monoclinic ZrO2 in P21/c, Pt on Zr's site, charge -3, spin 1/2, about C1 symmetry, nucleus: O with 3 Zr at 2.10 to 2.19 Å and 1 Pt at 2.33 Å, 2.33 Å from the atom with the most spin
functional: HSE
remark: this charge is never the stable one
net p spin on the atom (in its PAW sphere): 0.117 electrons

h-boron nitride, boron–magnesium complex (B(N)–Mg(B)), at the measured lattice, charge 0, spin 1/2, about C1 symmetry, nucleus: N with 3 B at 1.42 to 1.47 Å, 2.72 Å from the atom with the most spin
functional: HSE
net p spin on the atom (in its PAW sphere): 0.022 electrons

m-hafnia, indium–indium complex (In(Hf)–In(Hf)), charge -1, spin 1/2, about C1 symmetry, nucleus: O with 2 Hf at 2.01 to 2.04 Å and 1 In at 2.22 Å, 2.74 Å from the atom with the most spin
functional: HSE
remark: this charge is never the stable one
net p spin on the atom (in its PAW sphere): 0.031 electrons

B1 magnesia, boron–sodium complex (B(Mg)–Na(Mg)), charge -1, spin 1/2, about Cs symmetry, nucleus: O with 1 B at 1.57 Å and 5 Mg at 2.08 to 2.32 Å, 1.57 Å from the atom with the most spin
functional: HSE
net p spin on the atom (in its PAW sphere): 0.018 electrons

low quartz (silicon dioxide), germanium–lithium complex (Ge(Si)–Li(i)), charge 0, spin 1/2, about C1 symmetry, nucleus: O with 1 Si at 1.61 Å, 1 Li at 1.87 Å and 1 Ge at 1.88 Å, 1.88 Å from the atom with the most spin
functional: HSE
remark: this charge is never the stable one
net p spin on the atom (in its PAW sphere): 0.007 electrons

alpha-aluminum oxide in #167, substitutional sodium on the aluminum site, charge 0, spin 1, about C1 symmetry, nucleus: O with 3 Al at 1.87 to 1.96 Å and 1 Na at 2.11 Å, with the most spin, mean of 2 alike
functional: HSE
net p spin on the atom (in its PAW sphere): 0.534 electrons

HZO (HfZrO4) in #7, aluminum–lanthanum complex (Al(Hf)–La(Zr)), polar orthorhombic phase, Hf and Zr in alternate (001) planes, charge -1, spin 1/2, about C1 symmetry, nucleus: O with 1 Al at 1.87 Å, 1 O at 2.11 Å, 1 Zr at 2.14 Å and 1 La at 2.50 Å, with the most spin
functional: HSE
remark: this charge is never the stable one
net p spin on the atom (in its PAW sphere): 0.418 electrons

2H-aluminum nitride, germanium–hafnium complex (Ge(Al)–Hf(Al)), charge -1, spin 1/2, about Cs symmetry, nucleus: N with 3 Al at 1.86 to 1.89 Å and 1 Hf at 2.11 Å, 2.11 Å from the atom with the most spin, mean of 2 alike
functional: HSE
net p spin on the atom (in its PAW sphere): 0.011 electrons